DFT results

1. tetragonal ZrMoO4 (I41md, no. 109): DFT-r2SCAN ρ_calc 5.73 g/cm³, formation energy ΔEcp relative to the most competing phases 121 meV per atom, crystal binding energy relative to isolated atoms 6.59 eV/atom, density of states at the Fermi energy 0.18 per eV per atom
2. SbBSeS3 (P21/c): r2SCAN+rVV10 ρ_calc 3.34 g/cm³, formation energy ΔEcp relative to the most competing phases 71 meV per atom, crystal binding energy relative to isolated atoms 3.79 eV/atom
3. triclinic Co2BPSe6 (P-1, no. 2): r2SCAN+rVV10 ρ_calc 5.57 g/cm³, formation energy ΔEcp relative to the most competing phases -18 meV per atom
4. hexagonal Mn3Fe3Si2B (P-62m, no. 189): DFT-r2SCAN ρ_calc 6.57 g/cm³, formation energy ΔEcp relative to the most competing phases 19 meV per atom, crystal binding energy relative to isolated atoms 4.68 eV/atom, density of states at the Fermi energy 0.63 per eV per atom
5. rhombohedral Mn4PbAs2 (R-3m, no. 166): DFT-r2SCAN ρ_calc 6.95 g/cm³, formation energy ΔEcp relative to the most competing phases 96 meV per atom, crystal binding energy relative to isolated atoms 3.28 eV/atom, density of states at the Fermi energy 0.43 per eV per atom
6. triclinic Fe32O35 (P1, no. 1): r2SCAN+U ρ_calc 5.55 g/cm³, formation energy ΔEcp relative to the most competing phases 47 meV per atom
7. Si3As2S3 (Fm-3m): r2SCAN+rVV10 ρ_calc 2.25 g/cm³, formation energy ΔEcp relative to the most competing phases 73 meV per atom, crystal binding energy relative to isolated atoms 4.12 eV/atom
8. Ti2FeCoSi (Cm): DFT-r2SCAN ρ_calc 6.08 g/cm³, formation energy ΔEcp relative to the most competing phases 92 meV per atom, crystal binding energy relative to isolated atoms 5.18 eV/atom, density of states at the Fermi energy 0.68 per eV per atom
9. rhombohedral HfTiSe3 (R3m, no. 160): r2SCAN+rVV10 ρ_calc 6.96 g/cm³, formation energy ΔEcp relative to the most competing phases 121 meV per atom, crystal binding energy relative to isolated atoms 5.28 eV/atom, density of states at the Fermi energy 0.56 per eV per atom
10. rhombohedral LiMg6CrV6O14 (R-3, no. 148): r2SCAN+U ρ_calc 4.57 g/cm³, formation energy ΔEcp relative to the most competing phases 37 meV per atom
11. CaGeO4 (P-1): DFT-r2SCAN ρ_calc 3.28 g/cm³, formation energy ΔEcp relative to the most competing phases 82 meV per atom, crystal binding energy relative to isolated atoms 4.92 eV/atom
12. MnFeRu2 (Pmm2): DFT-r2SCAN ρ_calc 9.97 g/cm³, formation energy ΔEcp relative to the most competing phases 35 meV per atom, crystal binding energy relative to isolated atoms 5.15 eV/atom, density of states at the Fermi energy 0.68 per eV per atom
13. Cu2RuO3 (R-3m): DFT-r2SCAN ρ_calc 7.10 g/cm³, formation energy ΔEcp relative to the most competing phases 218 meV per atom, crystal binding energy relative to isolated atoms 4.40 eV/atom, density of states at the Fermi energy 0.46 per eV per atom
14. triclinic Bi2SnO4 (P1, no. 1): r2SCAN+rVV10 ρ_calc 8.42 g/cm³, formation energy ΔEcp relative to the most competing phases 71 meV per atom, crystal binding energy relative to isolated atoms 4.28 eV/atom
15. rhombohedral Hf3S5 (R-3m, no. 166): r2SCAN+rVV10 ρ_calc 7.04 g/cm³, formation energy ΔEcp relative to the most competing phases 1 meV per atom, crystal binding energy relative to isolated atoms 6.23 eV/atom, density of states at the Fermi energy 0.31 per eV per atom
16. monoclinic Hf3O5 (C2, no. 5): DFT-r2SCAN ρ_calc 10.35 g/cm³, formation energy ΔEcp relative to the most competing phases 49 meV per atom, crystal binding energy relative to isolated atoms 7.68 eV/atom, density of states at the Fermi energy 0.04 per eV per atom
17. monoclinic Bi2MnSnS6 (P21, no. 4): r2SCAN+rVV10 ρ_calc 5.59 g/cm³, formation energy ΔEcp relative to the most competing phases 42 meV per atom, crystal binding energy relative to isolated atoms 3.61 eV/atom
18. hexagonal Fe2AlC (P63/mmc, no. 194): DFT-r2SCAN ρ_calc 5.95 g/cm³, crystal binding energy relative to isolated atoms 5.09 eV/atom, density of states at the Fermi energy 0.314 per eV per atom
19. monoclinic TiGeO2 (P2/m, no. 10): r2SCAN+U ρ_calc 4.06 g/cm³, formation energy ΔEcp relative to the most competing phases 170 meV per atom, density of states at the Fermi energy 0.05 per eV per atom
20. MnFe3N4 (I-42m): DFT-r2SCAN ρ_calc 5.32 g/cm³, crystal binding energy relative to isolated atoms 4.76 eV/atom, density of states at the Fermi energy 0.327 per eV per atom
21. Nb3Ru (Pm-3n): DFT-r2SCAN ρ_calc 9.28 g/cm³, formation energy ΔEcp relative to the most competing phases 9 meV per atom, crystal binding energy relative to isolated atoms 6.64 eV/atom, density of states at the Fermi energy 0.75 per eV per atom
22. orthorhombic SrCaMoTe4 (Cmme, no. 67): DFT-r2SCAN ρ_calc 5.50 g/cm³, formation energy ΔEcp relative to the most competing phases 179 meV per atom, crystal binding energy relative to isolated atoms 3.74 eV/atom, density of states at the Fermi energy 0.13 per eV per atom
23. orthorhombic BiCrGeO5 (Pbam, no. 55): r2SCAN+U ρ_calc 7.35 g/cm³, formation energy ΔEcp relative to the most competing phases 2 meV per atom
24. AlSnN (P3m1): r2SCAN+rVV10 ρ_calc 5.61 g/cm³, formation energy ΔEcp relative to the most competing phases 145 meV per atom, crystal binding energy relative to isolated atoms 4.98 eV/atom, density of states at the Fermi energy 0.11 per eV per atom